First-principles data

D024 TiPt₃, substitutional Mo on the Ti site (MoTi) (site 1 of 2), 1 in 8 by r2SCAN+SOC (remark: doubtful: it includes the strain energy of another functional's geometry) → substitution energy E_sub 2.8 eV
AuCu₆Sn₅ (P-6m2), substitutional Mn on the Cu site (MnCu) (site 1 of 3), 1 in 18 by HSE06 → substitution energy E_sub 0.4 eV
Ga6P3As2Sb (Cm), Ge substituting for As (site 2 of 2), 1 in 6 by PBEsol → substitution energy E_sub 0.9 eV
In₇PAsSb₅ (P1), substitutional Se on the Sb site (SeSb) (site 4 of 5), 1 in 10 by r2SCAN (remark: doubtful) → substitution energy E_sub -0.3 eV
Ge₅SSe₃Te (R3m), substitutional Sn on the Ge site (SnGe) (next to 3 S), 1 in 20 by r2SCAN → substitution energy E_sub -0.5 eV
InCrO₂ (R-3m), substitutional Tl on the In site (TlIn), 1 in 7 by HSE06 → substitution energy E_sub 1.0 eV
stannite-type copper cadmium tin selenide, substitutional S on the Se site (SSe), 1 in 16 by SevenNet-0 (machine-learned potential) → substitution energy E_sub -0.1 eV
lanthanum niobate (LaNbO₄) (I4₁/a), substitutional Re on the Nb site (ReNb), 1 in 8 by HSE06 (remark: doubtful: it includes the strain energy of another functional's geometry) → substitution energy E_sub 5.6 eV